The removal of one surface atom as AlCl3(g) on initially clean NiAl(110) after adsorption of 17.3 Cl atoms per nm² (lateral cell area of 0.92 nm²) was studied in RPBE//r²SCAN+rVV10 (remark: not checked against measurements; a rebuilt layer, which a real surface needn't reach; an upper bound; r2SCAN+rVV10's magnetism here may be an artefact), where its lowest removal energy found among the sites, with any ligands supplied by the surface equals -0.58 eV.

Within rev-vdW-DF2//r²SCAN+rVV10, the reaction HfCp(NMe2)3 → Hf(C5H5)(NMe2)2* + NMe2* (HfCp(NMe2)3 = (cyclopentadienyl)tris(dimethylamido)hafnium) on amorphous HfO₂ with 6.7 OH/nm² (lateral cell area: 1.19 nm²) (remark: not checked against measurements; one patch of a glass that a learned potential made; the path is probably at a poor site) is found to have a reaction energy before product desorption, relative to the separated reactants, with the surface annealed of -1.02 eV.

P21/m AuAl(010) roughened by a half-monolayer strip of its own atoms between two straight steps (steps about 12.7 Å apart, 160 Å² surface cell, cell with β = 92°) was studied in r2SCAN (remark: not checked against measurements), where its share of surface-reflected electrons that conserve k∥ equals 0.39 and its share of reflected electrons that change band equals 0.58.

Within r2SCAN, Ru substituting for Al at the Σ7 (321)[-111] symmetric tilt grain boundary in CsCl-type RuAl (one antisite atom per 1.00 nm²) (remark: not checked against measurements; the host has moments that may be an artifact) is found to have a Rice-Wang change in work of separation per antisite atom, with the antisite atom left at its as-cleaved site (negative = embrittling) of 0.35 eV, a change in the work of separation per area (antisite atom left where the cleavage finds it) of 0.06 J/m² and a free-surface segregation energy from a substitutional site in bulk RuAl (negative if bound) (antisite atom left where the cleavage finds it) of 0.05 eV.

Within r²SCAN on HSE06 geometries, the Co_Ga defect in IGZO (space group P2/m, monoclinic) (Ga and Zn ordered in rows, charge +1, spin 3/2, about Cs symmetry, nucleus: O with 1 Ga at 1.93 Å, 1 Co at 1.96 Å and 2 Zn at 2.03 Å, 1.96 Å from the atom with the most spin) (remark: the ground state is unsure) is found to have a ¹⁷O quadrupole coupling constant of -3.09 MHz and a spin-up minus spin-down electron count in the atom's Voronoi cell of -0.058 electrons.

Within r2SCAN, an O atom (bonded to 2 In and 2 Zn; to 1 In and 2 Zn without the defect; 3.71 Å from the defect) at interstitial H (charge -1; as a hydroxyl; nearest metals Zn at 2.6 Å, In at 2.7 Å, In at 2.7 Å, In at 2.8 Å and Zn at 3.0 Å) in amorphous In-Ga-Zn oxide (In:Ga:Zn = 2:1:2) (remark: not checked against measurements; a learned potential made the glass; metals trap two of the electrons, and in HSE06 such forms are almost never as stable as charge +1; includes a lasting rearrangement of the glass; without the cell's charged background, about 0.2 eV higher per unit of positive charge; with the core hole its sign may differ) is found to have an initial-state chemical shift of the O 1s binding energy from its mean in the defect-free film of -0.70 eV and an initial-state O 1s core-level binding energy shift relative to the same atom in the defect-free structure of -0.13 eV.

Bi-doped 4H-SiC (P6₃mc, 1.56% of Si sites substituted, 7.6×10²⁰ cm⁻³) (periodic array of neutral dopants, site beside 4 C (quasi-cubic), at the undoped r2SCAN lattice, site symmetry 3m) was studied in r2SCAN (remark: not checked against measurements; another form is close in energy, and other methods may prefer it), where its lattice strain parallel to c on releasing the cell constraint equals 0.394 %, its strain ⊥ c expected on cell optimisation equals 0.360 %, its doping-induced linear strain coefficient β (ε = βN) equals 4.91 Å^3 and its theoretical lattice-strain contribution to the doping-induced band gap change equals -0.001 eV.

Within HSE06-D3(BJ)//r²SCAN+rVV10, the reaction O-H* + MoO2Cl2 → O-MoO2Cl* + HCl at a full inhibitor layer of butanoic acid (bound by nPrCOOH + OH* → C4H7O2* + H2O; 3.4 per nm²) on amorphous SiO₂ with 4.1 OH/nm² (lateral cell area: 1.45 nm²) (remark: not checked against measurements; an unconfirmed saddle; one patch of a glass that a learned potential made; the slab has a lower form) is found to have an energy of the transition state with respect to the separated reactants of 0.87 eV and an activation barrier from the adsorbed state of 1.73 eV.

interstitial H in a non-crystalline In-Ga-Zn mixed oxide (In:Ga:Zn = 1:3:2 by moles of metal) (charge state -1, present as –OH, cation shell of O: Zn (2.06 Å), Ga (2.07 Å), In (2.50 Å), second O neighbor of H at 2.34 Å) was studied in r2SCAN (remark: a learned potential made the glass; this method's wavenumbers just missed their lab check), where its harmonic ν(O-H) equals 3658 1/cm, its O–H bond length equals 0.971 Å and its Bader charge of H equals 0.56 e.

the gas-phase dissociative electron attachment e⁻ + CF3CHFCF3 → i-C3F7 + H⁻ (parent molecule: 1,1,1,2,3,3,3-heptafluoropropane) was studied in B2GP-PLYP-D3(BJ)//ωB97X-D3(BJ) (remark: not checked against measurements), where its thermochemical threshold at 0 K equals 3.76 eV.

Within rev-vdW-DF2, the Langmuir–Hinshelwood step cyclo[CCCH₂CH₂CCHCH₂CH](a) + O(a) → cyclo[CCCH₂CHCCHCH₂CH](a) + OH(a) over Ir(111) (remark: not checked against measurements) is found to have a ΔE of reaction with adsorbates at infinite separation of 0.32 eV.

The etch step Cl2(g) → Cl (on the site's neighbour Si) + Cl (on the site's own Si), with the surface's Si-Si parted (the first reaction of Cl2 near the Si-O back bond of (*O)(*Si)(*SiCl)SiCl; O inserted in one of its back bonds) on chlorine-passivated Si(100)-2×1 surface with one chlorine atom on each dimer atom (periodic slab with a lateral area of 1.18 nm²) was studied in rev-vdW-DF2//r²SCAN+rVV10 (remark: r2SCAN+rVV10 missed its lab check on barriers; another bond may react more easily), where its activation energy from the adsorbed state equals 0.46 eV, its energy of the transition state with respect to the infinitely separated reactants equals 0.25 eV, its reverse barrier height equals 2.45 eV and its overall reaction barrier, taken as the greatest climb from any state to one after it equals 0.46 eV.